Relaxed structures from a DFT study of interstitial Na at the 90° Shockley partial in C (Fd-3m)

They can include metastable forms and reference structures, such as a clean host or a free molecule. Learned potentials proposed many of the starting structures, and made any amorphous part.

The defect in the dipole's cell (C576Na, charge -2, net moment 1 μB), relaxed in r2SCAN:
577
Lattice="12.3639 -12.4029 0.0097 13.8274 12.4029 -0.0127 0 0 10.0687" pbc="T T T"
C 12.95 -10.567 0.018
C 14.355 -10.036 0.019
C 9.941 -8.517 0.009
C 14.29 -8.492 0.014
C 11.382 -7.987 0.011
C 15.709 -7.96 0.01
C 6.926 -6.477 0.009
C 11.351 -6.437 0.009
C 15.69 -6.436 0.008
C 12.804 -5.923 0.009
C 12.817 -4.38 0.007
C 17.136 -4.416 0.007
C 5.405 -3.855 0.003
C 14.277 -3.875 0.005
C 18.575 -3.931 0.018
C 9.897 -3.844 0.005
C 18.595 -2.422 0.018
C 22.826 -2.405 0.015
C 9.956 -2.289 0.007
C 14.338 -2.334 0.001
C 2.371 -1.817 0.019
C 11.469 -1.791 0.005
C 2.214 -0.248 0.036
C 11.617 -0.244 0.015
C 22.671 0.199 -0.004
C 0.734 0.264 0.021
C 4.99 0.316 0.048
C 13.095 0.259 -0.001
C 13.235 1.807 0
C 22.446 1.785 0.018
C 4.843 1.894 0.009
C 8.996 1.933 0.018
C 10.425 2.381 0.006
C 10.482 3.908 0.006
C 14.803 3.858 -0.004
C 20.77 4.335 0.003
C 11.928 4.4 0.003
C 16.289 4.362 -0.007
C 11.953 5.932 0.005
C 16.315 5.919 -0.003
C 7.639 5.958 0.001
C 13.4 6.443 0.002
C 17.788 6.438 -0.003
C 9.077 6.454 0.016
C 9.07 7.97 0.031
C 13.386 7.984 0.003
C 17.771 8.004 -0.004
C 10.501 8.478 0.006
C 14.826 8.505 0.001
C 14.767 10.052 0.003
C 11.865 10.553 -0.002
C 20.011 -1.916 0.073
C 20.062 -0.432 0.129
C 8.772 0.449 0.175
C 7.275 0.459 0.843
C 19.277 0.201 1.017
C 6.949 1.947 1.141
C 7.663 -3.821 1.233
C 7.675 -2.237 1.204
C 9.259 -1.742 1.249
C 17.972 -0.374 1.216
C 22.173 -0.443 1.223
C 15.256 0.235 1.237
C 19.471 1.636 1.186
C 15.414 1.782 1.246
C 16.924 2.271 1.237
C 8.327 2.48 1.249
C 17.011 3.828 1.248
C 5.487 4.464 1.233
C 10.8 -10.583 1.274
C 12.209 -10.049 1.276
C 12.128 -8.501 1.273
C 16.433 -8.467 1.263
C 9.184 -7.998 1.269
C 13.557 -7.979 1.272
C 9.153 -6.44 1.265
C 13.531 -6.439 1.269
C 17.844 -6.433 1.257
C 6.183 -5.954 1.266
C 10.615 -5.916 1.268
C 14.971 -5.926 1.267
C 19.286 -5.942 1.269
C 6.173 -4.358 1.258
C 10.623 -4.362 1.267
C 14.984 -4.396 1.265
C 19.287 -4.439 1.28
C 12.101 -3.858 1.267
C 16.428 -3.9 1.264
C 20.71 -3.917 1.314
C 16.476 -2.373 1.26
C 20.698 -2.388 1.341
C 3.138 -2.325 1.277
C 12.164 -2.314 1.267
C 17.91 -1.9 1.264
C 22.132 -1.902 1.282
C 4.597 -1.765 1.284
C 13.647 -1.81 1.261
C 13.774 -0.264 1.255
C 4.448 -0.2 1.346
C 9.511 -0.19 1.311
C 24.788 0.249 1.26
C 2.909 0.291 1.308
C 10.964 0.283 1.282
C 11.094 1.834 1.268
C 2.729 1.856 1.272
C 12.553 2.331 1.263
C 21.787 2.314 1.254
C 4.112 2.405 1.262
C 21.56 3.815 1.257
C 12.629 3.874 1.261
C 8.347 3.967 1.259
C 18.519 4.33 1.254
C 9.783 4.435 1.263
C 14.095 4.38 1.258
C 9.798 5.948 1.269
C 14.123 5.925 1.259
C 18.531 5.913 1.256
C 11.236 6.449 1.265
C 15.585 6.439 1.257
C 11.225 7.975 1.267
C 15.569 7.992 1.259
C 12.653 8.497 1.262
C 17.025 8.523 1.258
C 12.601 10.037 1.261
C 14.016 10.567 1.261
C 13.884 12.14 1.261
Na 20.819 0.667 2.17
C 7.372 -0.159 2.316
C 6.211 2.474 2.437
C 12.954 -10.567 2.539
C 14.357 -10.034 2.539
C 9.946 -8.513 2.533
C 14.29 -8.492 2.532
C 11.385 -7.985 2.533
C 15.71 -7.966 2.527
C 6.923 -6.486 2.521
C 11.353 -6.436 2.528
C 15.691 -6.441 2.525
C 8.399 -5.932 2.518
C 12.805 -5.923 2.528
C 17.125 -5.934 2.52
C 12.818 -4.38 2.526
C 17.132 -4.425 2.525
C 8.397 -4.346 2.511
C 14.278 -3.876 2.524
C 18.571 -3.949 2.532
C 5.437 -3.828 2.522
C 9.891 -3.838 2.525
C 18.574 -2.464 2.548
C 22.837 -2.408 2.542
C 9.939 -2.28 2.53
C 14.338 -2.335 2.521
C 5.396 -2.226 2.515
C 2.363 -1.819 2.533
C 11.462 -1.787 2.531
C 15.794 -1.843 2.518
C 7.021 -1.702 2.451
C 15.913 -0.294 2.504
C 24.136 -0.289 2.539
C 2.208 -0.247 2.544
C 11.611 -0.243 2.546
C 17.364 0.165 2.483
C 22.701 0.174 2.501
C 0.739 0.264 2.532
C 13.1 0.26 2.53
C 17.593 1.72 2.54
C 13.24 1.806 2.521
C 22.487 1.806 2.508
C 4.818 1.944 2.528
C 8.964 1.882 2.517
C 19.123 2.182 2.508
C 14.725 2.309 2.514
C 10.41 2.358 2.524
C 19.248 3.776 2.514
C 10.474 3.897 2.521
C 14.807 3.857 2.515
C 6.207 3.971 2.474
C 20.769 4.313 2.509
C 11.925 4.393 2.52
C 16.295 4.359 2.511
C 7.634 4.463 2.51
C 11.951 5.928 2.521
C 16.319 5.92 2.513
C 7.64 5.964 2.521
C 13.399 6.44 2.519
C 17.797 6.44 2.513
C 9.08 6.454 2.529
C 9.075 7.966 2.545
C 13.385 7.982 2.52
C 17.782 8.019 2.513
C 10.505 8.476 2.533
C 14.825 8.503 2.518
C 14.764 10.049 2.519
C 11.875 10.544 2.527
C 10.058 -10.065 2.552
C 8.82 0.318 2.553
C 19.941 -1.892 2.701
C 5.039 0.446 2.7
C 19.542 -0.524 3.228
C 6.526 0.455 3.377
C 18.106 -0.464 3.655
C 6.854 1.936 3.671
C 10.802 -10.585 3.806
C 12.211 -10.051 3.805
C 12.128 -8.503 3.794
C 16.432 -8.462 3.791
C 9.175 -8.012 3.787
C 13.557 -7.981 3.792
C 9.144 -6.448 3.782
C 13.531 -6.441 3.787
C 17.847 -6.434 3.776
C 6.182 -5.956 3.779
C 10.612 -5.923 3.784
C 14.97 -5.929 3.785
C 19.287 -5.941 3.789
C 6.173 -4.362 3.776
C 10.621 -4.367 3.783
C 14.984 -4.401 3.784
C 19.292 -4.438 3.8
C 20.73 -3.95 3.826
C 12.101 -3.861 3.784
C 16.425 -3.909 3.784
C 7.659 -3.822 3.768
C 16.465 -2.391 3.785
C 3.129 -2.334 3.783
C 12.166 -2.316 3.784
C 7.667 -2.234 3.751
C 17.886 -1.944 3.784
C 22.105 -1.899 3.797
C 4.566 -1.766 3.78
C 13.65 -1.811 3.78
C 9.22 -1.743 3.809
C 13.782 -0.264 3.782
C 21.996 -0.337 3.784
C 4.299 -0.194 3.843
C 15.261 0.236 3.768
C 24.806 0.245 3.792
C 2.858 0.285 3.812
C 10.913 0.289 3.817
C 11.084 1.835 3.787
C 15.412 1.783 3.779
C 2.725 1.859 3.792
C 12.552 2.329 3.779
C 16.918 2.273 3.776
C 21.621 2.288 3.797
C 4.112 2.421 3.789
C 8.292 2.399 3.759
C 17.013 3.83 3.771
C 21.537 3.835 3.777
C 8.33 3.93 3.768
C 12.629 3.873 3.778
C 18.522 4.326 3.772
C 9.774 4.416 3.778
C 14.096 4.378 3.775
C 5.49 4.46 3.754
C 9.793 5.937 3.784
C 14.123 5.924 3.776
C 18.532 5.911 3.771
C 11.236 6.438 3.781
C 15.586 6.436 3.774
C 11.228 7.961 3.784
C 15.568 7.988 3.774
C 12.656 8.491 3.781
C 17.022 8.518 3.772
C 12.607 10.031 3.781
C 14.023 10.565 3.782
C 13.901 12.138 3.787
C 20.721 -2.452 3.865
C 9.364 -0.194 3.857
C 20.135 1.71 3.892
C 20.476 0.144 4.108
C 6.434 -0.178 4.83
C 15.711 -7.958 5.046
C 6.923 -6.474 5.042
C 11.346 -6.441 5.046
C 15.693 -6.433 5.044
C 8.398 -5.934 5.036
C 12.802 -5.925 5.045
C 17.132 -5.926 5.038
C 8.401 -4.355 5.027
C 12.817 -4.381 5.043
C 17.145 -4.409 5.043
C 5.406 -3.856 5.035
C 14.279 -3.875 5.042
C 9.895 -3.846 5.039
C 5.349 -2.297 5.028
C 9.955 -2.29 5.042
C 14.341 -2.332 5.04
C 11.468 -1.791 5.04
C 15.807 -1.839 5.034
C 6.8 -1.728 4.962
C 15.967 -0.293 5.004
C 24.117 -0.29 5.037
C 11.617 -0.244 5.05
C 17.507 0.178 4.966
C 22.663 0.181 5.018
C 13.098 0.258 5.036
C 17.669 1.728 5.001
C 13.237 1.806 5.038
C 4.844 1.893 5.043
C 14.722 2.31 5.033
C 23.837 2.325 5.049
C 10.424 2.381 5.039
C 6.214 2.453 4.969
C 19.264 3.806 5.036
C 10.482 3.908 5.039
C 14.806 3.857 5.033
C 6.203 3.96 5.002
C 20.762 4.34 5.033
C 7.633 4.45 5.025
C 11.928 4.399 5.037
C 16.296 4.36 5.03
C 11.954 5.93 5.039
C 16.317 5.917 5.032
C 7.64 5.953 5.034
C 9.082 6.442 5.049
C 13.401 6.441 5.036
C 17.791 6.434 5.03
C 13.387 7.981 5.038
C 17.772 8.002 5.029
C 10.507 8.464 5.042
C 14.827 8.503 5.036
C 14.769 10.049 5.04
C 11.869 10.541 5.039
C 12.954 -10.567 5.062
C 14.358 -10.036 5.06
C 9.925 -8.527 5.05
C 14.292 -8.491 5.051
C 11.375 -7.993 5.05
C 18.593 -3.923 5.057
C 18.627 -2.398 5.068
C 22.835 -2.421 5.051
C 2.373 -1.817 5.055
C 2.218 -0.248 5.077
C 0.742 0.263 5.066
C 4.991 0.316 5.082
C 22.394 1.756 5.052
C 8.995 1.933 5.052
C 19.257 2.23 5.057
C 9.079 7.948 5.064
C 20.085 -1.937 5.17
C 8.771 0.449 5.208
C 20.442 -0.455 5.508
C 7.275 0.459 5.877
C 7.674 -2.236 6.237
C 21.925 -0.447 6.178
C 6.949 1.947 6.175
C 10.772 -10.588 6.314
C 12.197 -10.052 6.314
C 12.122 -8.505 6.308
C 16.435 -8.468 6.298
C 9.158 -8.032 6.305
C 13.555 -7.981 6.307
C 9.134 -6.455 6.299
C 13.53 -6.44 6.303
C 17.845 -6.436 6.291
C 19.287 -5.952 6.303
C 6.182 -5.947 6.3
C 10.606 -5.929 6.303
C 14.973 -5.924 6.301
C 19.291 -4.454 6.315
C 6.173 -4.355 6.292
C 10.617 -4.368 6.301
C 14.989 -4.391 6.3
C 12.098 -3.862 6.301
C 16.439 -3.893 6.299
C 7.663 -3.819 6.267
C 16.493 -2.358 6.294
C 3.139 -2.325 6.311
C 12.161 -2.315 6.301
C 17.945 -1.882 6.303
C 22.127 -1.948 6.318
C 4.598 -1.765 6.319
C 13.647 -1.81 6.296
C 9.258 -1.742 6.283
C 13.778 -0.265 6.287
C 18.078 -0.325 6.259
C 9.51 -0.189 6.345
C 15.27 0.237 6.269
C 24.765 0.242 6.3
C 2.914 0.291 6.345
C 10.962 0.283 6.315
C 11.091 1.835 6.301
C 15.426 1.781 6.281
C 2.733 1.856 6.308
C 21.555 2.213 6.31
C 12.549 2.331 6.296
C 16.962 2.271 6.278
C 4.115 2.405 6.297
C 8.327 2.479 6.283
C 17.024 3.831 6.285
C 21.501 3.81 6.295
C 12.628 3.874 6.295
C 8.347 3.965 6.294
C 18.526 4.335 6.295
C 9.784 4.431 6.298
C 14.094 4.381 6.291
C 5.488 4.462 6.267
C 9.8 5.941 6.305
C 14.123 5.925 6.293
C 18.533 5.918 6.29
C 11.237 6.444 6.301
C 15.586 6.44 6.29
C 11.227 7.969 6.304
C 15.57 7.992 6.293
C 12.654 8.493 6.299
C 17.026 8.523 6.291
C 12.6 10.033 6.298
C 14.014 10.565 6.298
C 13.877 12.137 6.3
C 20.725 -3.969 6.354
C 20.723 -2.478 6.396
C 4.45 -0.201 6.381
C 19.892 1.697 6.36
C 19.538 0.156 6.496
C 7.371 -0.159 7.351
C 8.397 -4.345 7.545
C 5.397 -2.225 7.55
C 15.801 -1.837 7.547
C 7.021 -1.701 7.485
C 15.92 -0.288 7.529
C 24.064 -0.29 7.537
C 17.382 0.181 7.501
C 22.532 0.197 7.515
C 13.235 1.807 7.549
C 14.718 2.312 7.539
C 6.212 2.473 7.472
C 14.805 3.86 7.544
C 6.207 3.969 7.509
C 16.294 4.366 7.542
C 7.635 4.459 7.545
C 16.318 5.924 7.545
C 17.796 6.448 7.547
C 17.781 8.022 7.546
C 12.953 -10.567 7.569
C 14.357 -10.034 7.57
C 9.92 -8.53 7.563
C 14.291 -8.493 7.565
C 11.373 -7.996 7.563
C 15.71 -7.966 7.56
C 6.922 -6.472 7.558
C 11.345 -6.443 7.561
C 15.691 -6.441 7.559
C 8.396 -5.929 7.554
C 12.802 -5.926 7.56
C 17.125 -5.936 7.553
C 12.817 -4.382 7.558
C 17.134 -4.426 7.558
C 18.573 -3.958 7.563
C 14.279 -3.875 7.556
C 5.437 -3.825 7.556
C 9.889 -3.839 7.559
C 18.586 -2.473 7.569
C 22.83 -2.401 7.581
C 9.938 -2.28 7.563
C 14.34 -2.333 7.552
C 2.363 -1.82 7.566
C 11.46 -1.787 7.564
C 2.208 -0.248 7.576
C 11.607 -0.243 7.577
C 0.737 0.263 7.562
C 8.819 0.319 7.587
C 13.095 0.26 7.558
C 17.63 1.734 7.556
C 22.359 1.759 7.551
C 4.819 1.943 7.563
C 8.963 1.882 7.551
C 19.25 2.238 7.6
C 23.822 2.32 7.551
C 10.409 2.358 7.558
C 19.259 3.813 7.572
C 10.474 3.896 7.557
C 20.762 4.341 7.556
C 11.924 4.393 7.555
C 11.951 5.927 7.557
C 7.64 5.958 7.558
C 9.083 6.442 7.57
C 13.398 6.44 7.554
C 9.079 7.946 7.586
C 13.385 7.981 7.555
C 10.503 8.473 7.571
C 14.824 8.503 7.552
C 14.763 10.049 7.553
C 11.86 10.548 7.557
C 19.972 -1.941 7.669
C 5.041 0.445 7.735
C 19.657 -0.445 7.912
C 6.526 0.454 8.412
C 18.099 -0.448 8.654
C 6.854 1.935 8.707
C 10.787 -10.585 8.816
C 12.204 -10.052 8.819
C 12.125 -8.504 8.822
C 16.432 -8.463 8.824
C 9.173 -8.011 8.821
C 13.556 -7.981 8.822
C 9.143 -6.447 8.815
C 13.53 -6.441 8.819
C 17.845 -6.436 8.81
C 6.182 -5.948 8.817
C 10.611 -5.923 8.817
C 14.97 -5.928 8.817
C 19.286 -5.943 8.824
C 6.173 -4.358 8.812
C 10.621 -4.367 8.816
C 14.984 -4.398 8.816
C 19.287 -4.442 8.833
C 12.101 -3.861 8.816
C 16.427 -3.905 8.814
C 7.659 -3.82 8.803
C 16.472 -2.38 8.808
C 3.129 -2.334 8.817
C 12.165 -2.316 8.816
C 7.667 -2.233 8.785
C 17.905 -1.933 8.797
C 22.085 -1.88 8.835
C 4.566 -1.766 8.814
C 13.648 -1.81 8.81
C 9.22 -1.742 8.843
C 13.773 -0.263 8.805
C 21.957 -0.306 8.806
C 15.242 0.238 8.786
C 24.775 0.249 8.795
C 2.858 0.285 8.844
C 11.083 1.835 8.821
C 15.398 1.788 8.79
C 2.725 1.859 8.823
C 12.55 2.329 8.811
C 16.897 2.285 8.779
C 21.604 2.294 8.836
C 4.112 2.42 8.823
C 8.292 2.399 8.794
C 17.005 3.842 8.798
C 21.536 3.842 8.815
C 8.33 3.929 8.804
C 12.627 3.874 8.811
C 9.774 4.415 8.816
C 14.094 4.38 8.807
C 18.516 4.356 8.808
C 5.489 4.458 8.788
C 9.793 5.936 8.823
C 14.122 5.925 8.81
C 18.527 5.925 8.805
C 11.235 6.44 8.817
C 15.584 6.438 8.807
C 11.225 7.965 8.82
C 15.567 7.99 8.808
C 12.653 8.495 8.814
C 17.021 8.519 8.807
C 12.601 10.038 8.814
C 14.018 10.567 8.811
C 13.887 12.139 8.8
C 20.721 -3.946 8.855
C 20.701 -2.44 8.883
C 4.299 -0.194 8.877
C 9.364 -0.194 8.891
C 20.499 0.191 8.941
C 10.913 0.289 8.851
C 20.124 1.735 8.862
C 6.434 -0.178 9.866
C 6.8 -1.727 9.997
C 15.925 -0.293 10.019
C 24.124 -0.276 10.048
C 17.42 0.176 9.976
C 17.595 1.746 9.987
C 19.159 2.263 10.017
C 6.213 2.454 10.004
C 6.202 3.961 10.037
C 10.041 -10.071 10.067
C 8.402 -5.93 10.072
C 17.127 -5.929 10.071
C 8.403 -4.354 10.061
C 5.348 -2.297 10.063
C 15.797 -1.84 10.06
C 14.717 2.312 10.06
C 19.249 3.819 10.055
C 7.633 4.452 10.06
